Calculated properties

GeSi₂S₆ (111̄) (space group #15)
functional: r2SCAN+rVV10
CBM depth below vacuum (semi-local functional): 4.24 eV
IE (semilocal DFT): 6.31 eV